Simulation summary

LiErO2 (lithium erbium oxide) in I4_1/amd, (101) facet, Li termination above O, from the bulk band edges by DFT-HSE06 (remark: 4f levels left out) → electron affinity 0.66 eV
Ba2CoRuO6 (barium cobalt ruthenium oxide) in C2/m, (110) facet, a half-occupied layer of Co termination above Ba, from the bulk band edges by r²SCAN+U → electron affinity 3.12 eV
tetragonal Cr2CuO4 in I4_1/amd, (101) facet, Cu termination above 2 O, from the bulk band edges by DFT-HSE06 → electron affinity 5.95 eV
AlPS4 in P222, (001) facet, 2 S termination above AlP and 2 S, from the bulk band edges by DFT-HSE06 → electron affinity 3.14 eV